First-principles data

Bi3TaO7 (P-1) was studied in SevenNet-0+D3(BJ) (machine-learned potential), where its frequency of the lowest Γ-point optical mode (negative values denote imaginary frequencies) equals 46.69 cm⁻¹.

Within DFT-PBE, In2GaSb3 (I-4m2) is found to have a frequency of the lowest Γ-point optical mode (negative values denote imaginary frequencies) of 39.13 cm⁻¹.

InGaSeTe (R3m, rhombohedral) (-1.5% biaxial strain in the (0001) plane) was studied in PET-OMAD-S+D3(BJ) (machine-learned potential), where its frequency of the lowest Γ-point optical mode (negative values denote imaginary frequencies) equals 33.74 cm⁻¹.

Within DFT (LDA), SiSn (P63mc) (-0.5% biaxial strain in the (0001) plane) is found to have a frequency of the lowest Γ-point optical mode (negative values denote imaginary frequencies) of 44.02 cm⁻¹.

Within DFT-PBEsol, 2H-Si0.5Ge0.5 is found to have a frequency of the lowest Γ-point optical mode (negative values denote imaginary frequencies) of 66.32 cm⁻¹.

Within PET-MAD-S 1.6 (machine-learned potential), In2Ga2Sb3As (Pmm2) is found to have a frequency of the lowest Γ-point optical mode (negative values denote imaginary frequencies) of 45.61 cm⁻¹.

potassium tetrabromoplatinate(II) (P4/mmm, tetragonal) (+1.6% biaxial strain in the (001) plane) was studied in PET-OMat-S (machine-learned potential), where its frequency of the lowest Γ-point optical mode (negative values denote imaginary frequencies) equals 38.54 cm⁻¹.

CrGa4 (Immm, orthorhombic) was studied in MACE-MPA-0 (machine-learned potential) (remark: not the ground state), where its frequency of the lowest Γ-point optical mode (negative values denote imaginary frequencies) equals -38.42 cm⁻¹.

PbGe3 (P3m1) (on the lattice of SnGe3) was studied in DFT (LDA), where its frequency of the lowest Γ-point optical mode (negative values denote imaginary frequencies) equals 27.85 cm⁻¹.

Within PET-OMat-S (machine-learned potential), hexagonal perovskite rubidium nickel chloride (-3% biaxial strain in the (0001) plane, other dimensions held) is found to have a frequency of the lowest Γ-point optical mode (negative values denote imaginary frequencies) of 38.81 cm⁻¹.

Mg4OsN4 (P-43m, cubic) was studied in PET-OMat-S (machine-learned potential), where its frequency of the lowest Γ-point optical mode (negative values denote imaginary frequencies) equals 120.9 cm⁻¹.

ZrAlN (P31m, trigonal) was studied in MACE-MPA-0 (machine-learned potential), where its frequency of the lowest Γ-point optical mode (negative values denote imaginary frequencies) equals 115.4 cm⁻¹.

Within PET-OMat-S (machine-learned potential), ordered Sc0.5Al0.5N (R-3m, rhombohedral) (+3% uniaxial strain along [11-20]) is found to have a frequency of the lowest Γ-point optical mode (negative values denote imaginary frequencies) of 185.2 cm⁻¹.

InAlAsSb (P3m1, trigonal) (+1% uniaxial strain along [11-20]) was studied in PET-OMat-S+D3(BJ) (machine-learned potential), where its frequency of the lowest Γ-point optical mode (negative values denote imaginary frequencies) equals 35.59 cm⁻¹.

GdScTe2 (R-3m, rhombohedral) was studied in SevenNet-0 (machine-learned potential), where its frequency of the lowest Γ-point optical mode (negative values denote imaginary frequencies) equals 77.37 cm⁻¹.

Measurements on unstrained SiC (2H, P63mc) find an electronic permittivity of 6.84 (along c). Within DFT-PBE, 2H-SiC (P63mc) (+3% biaxial strain in the (0001) plane, other dimensions held) is found to have a frequency of the lowest Γ-point optical mode (negative values denote imaginary frequencies) of 257.3 cm⁻¹ and an average ε_∞ of 7.226.

Within PET-OMat-S+D3(BJ) (machine-learned potential), In8Te3Se3S2 (P3m1, trigonal) is found to have a frequency of the lowest Γ-point optical mode (negative values denote imaginary frequencies) of 11.36 cm⁻¹.

ordered Cd0.125Zn0.875S (P3m1, trigonal) (+1.8% shear strain between [0001] and [1-100]) was studied in DFT-PBE, where its frequency of the lowest Γ-point optical mode (negative values denote imaginary frequencies) equals 29.19 cm⁻¹, its average ε_∞ equals 5.997 and its mean long-wavelength refractive index equals 2.449.

CaMgCl4 (P4/mmm, tetragonal) was studied in DFT-PBE, where its frequency of the lowest Γ-point optical mode (negative values denote imaginary frequencies) equals -88.04 cm⁻¹.

IrO2 (P42/mnm) (+1% biaxial strain in the (110) plane) was studied in MACE-MPA-0 (machine-learned potential), where its frequency of the lowest Γ-point optical mode (negative values denote imaginary frequencies) equals 142.9 cm⁻¹.

Cs2RbBiF6 (Fm-3m, cubic) was studied in PET-MAD-S 1.6 (machine-learned potential), where its frequency of the lowest Γ-point optical mode (negative values denote imaginary frequencies) equals -79.55 cm⁻¹.

ScYN2 (P4/mmm, tetragonal) was studied in DFT-PBEsol, where its frequency of the lowest Γ-point optical mode (negative values denote imaginary frequencies) equals -147.4 cm⁻¹.

ordered PbTe0.5S0.5 (R-3m, rhombohedral) (+3% biaxial strain in the (0001) plane) was studied in DFT-PBEsol, where its frequency of the lowest Γ-point optical mode (negative values denote imaginary frequencies) equals 22.00 cm⁻¹.

Within DFT-PBE, GeSi5 (I-4m2, tetragonal) (-2.25% biaxial strain in the (001) plane) is found to have a frequency of the lowest Γ-point optical mode (negative values denote imaginary frequencies) of 108.3 cm⁻¹.

TiTaC2 (Pmmn, orthorhombic) (+3% shear strain between [001] and [100]) was studied in DFT-PBEsol, where its frequency of the lowest Γ-point optical mode (negative values denote imaginary frequencies) equals 127.1 cm⁻¹.

Within DFT-PBEsol, Ti3InN (Pm-3m) (+2.25% uniaxial strain along [110]) is found to have a frequency of the lowest Γ-point optical mode (negative values denote imaginary frequencies) of 152.3 cm⁻¹.

Within SevenNet-0 (machine-learned potential), alpha-gallium(III) oxide is found to have a frequency of the lowest Γ-point optical mode (negative values denote imaginary frequencies) of 135.9 cm⁻¹.

Within PET-MAD-S 1.6 (machine-learned potential), CaInAs (P63/mmc) is found to have a frequency of the lowest Γ-point optical mode (negative values denote imaginary frequencies) of 31.36 cm⁻¹.

Mn2Co3Ni3 (P-4m2, tetragonal) was studied in PET-OMat-S (machine-learned potential), where its frequency of the lowest Γ-point optical mode (negative values denote imaginary frequencies) equals 155.3 cm⁻¹.

Within SevenNet-0 (machine-learned potential), a 2D sheet of palladium bromide is found to have a frequency of the lowest Γ-point optical mode (negative values denote imaginary frequencies) of 53.23 cm⁻¹.

ordered MgS0.8Se0.2 (Imm2, orthorhombic) was studied in SevenNet-0+D3(BJ) (machine-learned potential), where its frequency of the lowest Γ-point optical mode (negative values denote imaginary frequencies) equals 68.06 cm⁻¹.

Within SevenNet-l3i5 (machine-learned potential), Ga2Ir (P4/mmm, tetragonal) is found to have a frequency of the lowest Γ-point optical mode (negative values denote imaginary frequencies) of 48.14 cm⁻¹.